Calculations on ThCu₆ (Pnma) with DFT (r2SCAN) yield a thorium electric field gradient (Vzz) of 3.81 ×10²¹ V/m², a ηQ(Th) of 0.72, a magnitude of the Th quadrupole coupling constant of 287 MHz and a max. NQR freq. (Th) of 79.4 MHz.
With hybrid DFT (HSE06), we obtain for Tm₂(CO₃)₃ (I2₁3) (remark: 4f levels left out) a calculated direct band gap of 7.96 eV.